{"formula": "Co4Ni3", "sg": "P63/m", "xc": "r2SCAN+rVV10", "density [g cm⁻³]": 9.32, "ΔE vs. competing phases [meV per atom]": 29, "energy of cohesion [eV atom⁻¹]": 4.95, "electronic density of states at the Fermi level N(E_F) [per eV per atom]": 0.73}
{"formula": "Sr2Au2Sn", "sg": "Immm", "xc": "r2SCAN meta-GGA", "density [g cm⁻³]": 8.32, "ΔE vs. competing phases [meV per atom]": 14, "energy of cohesion [eV atom⁻¹]": 3.54, "electronic density of states at the Fermi level N(E_F) [per eV per atom]": 0.26}
{"formula": "NdAgTe2", "sg": "P-42_1m", "xc": "r2SCANh", "density [g cm⁻³]": 6.57, "ΔE vs. competing phases [meV per atom]": 20}
{"formula": "BaAg2O2", "sg": "I4_1/amd", "xc": "r2SCAN meta-GGA", "density [g cm⁻³]": 6.90, "ΔE vs. competing phases [meV per atom]": 17, "energy of cohesion [eV atom⁻¹]": 3.97}
{"formula": "Ti3Zn3N", "sg": "Fd-3m", "xc": "r2SCAN meta-GGA", "density [g cm⁻³]": 6.34, "ΔE vs. competing phases [meV per atom]": -11, "energy of cohesion [eV atom⁻¹]": 4.13, "electronic density of states at the Fermi level N(E_F) [per eV per atom]": 0.60}
{"formula": "Zr3Co4Ge2Si2", "sg": "Immm", "xc": "r2SCAN meta-GGA", "density [g cm⁻³]": 7.39, "ΔE vs. competing phases [meV per atom]": -11, "energy of cohesion [eV atom⁻¹]": 5.55, "electronic density of states at the Fermi level N(E_F) [per eV per atom]": 0.41}
{"formula": "Al2V4O9", "sg": "P-3c1", "xc": "r2SCAN meta-GGA", "density [g cm⁻³]": 4.68, "ΔE vs. competing phases [meV per atom]": 34, "energy of cohesion [eV atom⁻¹]": 6.27}
{"formula": "Hg3TiS2F6", "sg": "P-3m1", "xc": "r2SCAN+U+rVV10", "density [g cm⁻³]": 6.24, "ΔE vs. competing phases [meV per atom]": 53}